DFT results

r2SCAN, with independent particles run on NiCrAs [#189] finished: film's extinction coefficient k at 193 nm = 2.06, film's refractive index n at 193 nm = 1.90, thickness for an optical density of 3 at 193 nm = 51 nm
r2SCAN meta-GGA run on chalcopyrite cadmium tin phosphide finished: density = 4.77 g/cm³, energy above competing phases = -26 meV/atom, cohesive energy = 2.95 eV/atom [measured: density 4.86 g/cm³ (chalcopyrite, from lattice constants)]